DFT results

* Pca2₁ ZrO₂ with Sr on 6.25% and Mo on 6.25% of the cation sites, no applied stress, one quasirandom Zr₂₈Sr₂Mo₂O₆₄ supercell, single-domain homogeneous reversal, Pbcm-mediated, O crossing from one side of the cation planes to the other: HSE06 on r²SCAN+rVV10 geometries theoretical E_gap (at the transition state) 3.20 eV
* antipolar orthorhombic (Pbca) Hf0.5Zr0.5O2 with La on 12.5% of the cation sites and W on 6.25% of the cation sites, stress-free, one quasi-random Hf13Zr13La4W2O64 cell: LDA (remark: not checked against measurements) theoretical E_gap (counting any defect levels) 2.35 eV
* Ca-doped polar orthorhombic Hf₀.₅Zr₀.₅O₂ (Pca2₁) with Ca on 6.25% of cation sites and charge-compensating vacancies on 3.12% of O sites, epitaxially strained to the (001) plane of the polar phase at -2% biaxial strain, in its own lowest-energy orientation, single Hf₁₅Zr₁₅Ca₂O₆₂ SQS: HSE06 on r²SCAN+rVV10 geometries (remark: not checked against measurements) theoretical E_gap (counting any defect levels) 5.14 eV
* aluminum and phosphorus co-doped tetragonal-phase HfO₂ (P42/nmc), at 3.12% and 3.12% of cation sites, respectively, cell and ions relaxed to zero stress, single Hf₃₀AlPO₆₄ SQS cell: PBEsol (remark: not checked against measurements; the tetragonal cell is distorted, and is tetragonal only on average) theoretical E_gap (counting any defect levels) 4.34 eV
* bilayer of GaSe-type GaInS2 (S-In-Ga-S from the bottom) on SnSe2 in AbC BccB stacking, stacking sequence read from the bottom up, capital letters denote anions, lattice-matched by strain: HSE06 on r²SCAN+rVV10 geometries (remark: not checked against measurements) theoretical E_gap 1.38 eV
* monoclinic (P21/c) Hf0.5Zr0.5O2 with Ca on 3.12% of the cation sites and W on 3.12% of the cation sites, stress-free, one quasi-random Hf15Zr15CaWO64 cell: HSE06 (remark: not checked against measurements) theoretical E_gap (counting any defect levels) 3.83 eV
* SnSe₂ under ZrSSe (S-Zr-Se from the bottom), AbC AcB-stacked bilayer, stacking sequence read from the bottom up, capital letters denote anions, lattice-matched by strain: HSE06 on r²SCAN+rVV10 geometries (remark: not checked against measurements) theoretical E_gap 1.36 eV
* strontium and tantalum co-doped tetragonal-phase HfO₂ (P42/nmc), at 6.25% and 12.5% of cation sites, respectively, cell and ions relaxed to zero stress, single Hf₂₆Ta₄Sr₂O₆₄ SQS cell: HSE06 on r²SCAN+rVV10 geometries (remark: not checked against measurements; the tetragonal cell is distorted, and is tetragonal only on average) theoretical E_gap (counting any defect levels) 5.06 eV
* Ta/N co-substituted tetragonal Hf₀.₅Zr₀.₅O₂ of space group P42/nmc, with Ta on 12.5% of cation sites and N on 6.25% of anion sites, cell and ions relaxed to zero stress, single Hf₁₄Zr₁₄Ta₄O₆₀N₄ SQS cell: HSE06 (remark: not checked against measurements; the tetragonal cell is distorted, and is tetragonal only on average) theoretical E_gap (counting any defect levels) 4.80 eV
* Ga-doped polar orthorhombic ZrO₂ (Pca2₁) with Ga on 12.5% of cation sites and charge-compensating vacancies on 3.12% of O sites, epitaxially strained to the (001) plane of the polar phase at 0% biaxial strain, in its own lowest-energy orientation, single Zr₂₈Ga₄O₆₂ SQS: HSE06 on r²SCAN+rVV10 geometries (remark: not checked against measurements; the best-oriented polar phase is strongly distorted) theoretical E_gap (counting any defect levels) 5.40 eV
* bilayer of GaSe-type In2SSe (S-In-In-Se from the bottom) in AbbA BaaB stacking, anion positions in capital letters, lowest atomic plane first: rev-vdW-DF2 with spin-orbit coupling (remark: not checked against measurements) theoretical E_gap 1.08 eV
* P21/c ZrO₂ co-doped with 3.12% Y on the cation sublattice and 1.56% H on the anion sublattice, cell and ions relaxed to zero stress, single Zr₃₁YO₆₃H SQS cell: HSE06 (remark: not checked against measurements) theoretical E_gap (counting any defect levels) 5.35 eV
* tetragonal (P42/nmc) Hf0.5Zr0.5O2 with Y on 3.12% of the cation sites and P on 3.12% of the cation sites, stress-free, one quasi-random Hf15Zr15YPO64 cell: HSE06 on r²SCAN+rVV10 geometries (remark: not checked against measurements) theoretical E_gap (counting any defect levels) 5.90 eV
* Pca2₁ HfO₂ with La on 9.38% and V on 9.38% of the cation sites, no applied stress, one quasirandom Hf₂₆La₃V₃O₆₄ supercell, single-domain homogeneous reversal, Pbcm-mediated, O crossing from one side of the cation planes to the other: HSE06 on r²SCAN+rVV10 geometries (remark: the polar phase is strongly distorted) theoretical E_gap (at the transition state) 3.13 eV
* rs-GaN with 4.17 cation% Be and 4.17 cation% Zr, cell and ions relaxed to zero stress, single Ga₄₄Be₂Zr₂N₄₈ SQS cell: r2SCAN (remark: the same calculation in HSE06 missed its lab check) theoretical E_gap (counting any defect levels) 1.30 eV
* anatase TiO₂ with 3 B_Ti + 1 B_i per 16 f.u., minimum-energy configuration among those examined, symmetry P1, at zero applied stress: r²SCAN+rVV10 (remark: not checked against measurements) theoretical E_gap 3.10 eV